Computed values

tetragonal FeCo₃Ni₄ in P4/mmm | DFT (r2SCAN) | total magnetic moment per atom: 1.40 Bohr magnetons per atom
GeSi11C12 in Pm, (010) surface | DFT (r2SCAN) | surface energy σ: 2.80 J/m²
tetragonal Zn₂GeSiAs₄ in I4̄, carriers: electrons | PBEsol, with HSE06's band energies | acoustic-mode share of the resistance to electron transport, to the nearest 5 percent: 5 % | n-type density-of-states effective mass from HSE06 bands: 0.32 m0
AlB2-type chromium diboride in P6/mmm | DFT (r2SCAN) | volumetric mass density: 5.21 g/cm3 | E_hull (compound itself excluded from the hull): -12 meV atom⁻¹ | cohesive energy per atom: 5.64 eV/atom | DOS at EF: 0.37 per eV per atom; vs expt.: density = 5.16 g/cm³ (AlB2 type, X-ray)
tetragonal AuAlTe₂ in I4̄2d, temperature: 600, bands: hse06, carriers: holes, doping: 19 | r²SCAN's bands fitted to HSE06's (with spin-orbit coupling) | bandgap of the input band structure (HSE06 with SOC): 1.00 eV
orthorhombic LiBeSiAsSe₂ in C222₁ | DFT (r2SCAN) | cell volume per atom: 20.3 Å³/atom
cubic NdRhTe in F4̄3m | hybrid DFT (HSE06) (remark: 4f levels left out) | computed VBM–CBM gap: 1.21 eV
rhombohedral CsDyS₂ in R3̄m | hybrid DFT (HSE06) (remark: 4f levels left out) | computed smallest valence-to-conduction band separation at the same k-point: 3.62 eV | computed energy gap including spin-orbit interaction: 2.93 eV